Pd5 Pt6 Zr1 in #71 / r²SCAN / real part of the dielectric function at 633 nm: -11 / imaginary part of the dielectric function at 633 nm: 22